* TaVSSe3 [No. 156]: BEEF-vdW magnetization M 0.1 μB per atom
* KFeSe2 [No. 15], +1.5% biaxial strain in (001), no Poisson relaxation: AM05 magnetization M 0.0 μB per atom
* Mn2Co21B6 [No. 225], under an applied pressure of 3 GPa: PBEsol magnetization M 0.8 μB per atom
* Rh4Pt6Ni2CuAu3 [No. 1]: HSE06 (remark: doubtful) magnetization M 0.6 μB per atom
* C20H16Br4FeS8Se8 [No. 2], +0.5% uniaxial deformation along [010]: HSE06+D3(BJ) magnetization M 0.1 μB per atom
* CePd2In [No. 225]: LDA magnetization M 0.1 μB per atom
* VPtS3Se [No. 156], antiferromagnetic order between adjacent (0001) planes: r2SCAN+D3(BJ) magnetization M 0.0 μB per atom
* WCoFe6 [No. 69]: HISS magnetization M 2.1 μB per atom
* La2ScFeO6 [No. 187]: r2SCAN magnetization M 0.5 μB per atom
* Fe3CoPtNi7 [No. 25]: PBEsol magnetization M 1.2 μB per atom
* CoHfF6 [No. 148]: r2SCAN (remark: doubtful: the cell isn't fully relaxed) magnetization M 0.4 μB per atom
* SrFeCr2O8 [No. 164], -2% uniaxial deformation along [11-20]: HSE06 magnetization M 0.3 μB per atom
* V4Fe7RhSi4 [No. 215]: LDA magnetization M 0.3 μB per atom
* InMnVH6 [No. 149]: optB86b-vdW magnetization M 0.1 μB per atom
* C6H15Cl3CuN2O [No. 33], under an applied pressure of 1.5 GPa: rVV10 magnetization M 0.0 μB per atom
* ScFeO3 [No. 167]: HSE06 magnetization M 0.2 μB per atom
* CuGe2O5 [No. 2], keeping the CdGe2O5 lattice: AK13 magnetization M 0.1 μB per atom
* ZrNbMn2 [I41/amd], spins alternating (110) planes: r2SCAN magnetization M 0.0 μB per atom
* Pb3ZrTiRuO9 [Amm2]: PBEsol+U magnetization M 0.1 μB per atom
* BaLaFeTaO6 [No. 82], -1.6% uniaxial deformation along [100]: HSE06 magnetization M 0.4 μB per atom
* MnHg3Se4 [No. 215], biaxially strained by +0.5% in the (111) plane: r2SCAN+rVV10 magnetization M 0.6 μB per atom
* Ni4Co2AuIn3 [No. 6]: HSE06 magnetization M 0.6 μB per atom
* EuCo4As3 [No. 123]: PBEsol+SOC magnetization M 0.9 μB per atom
* Ni5Cu3 [No. 166]: WC (remark: doubtful) magnetization M 0.2 μB per atom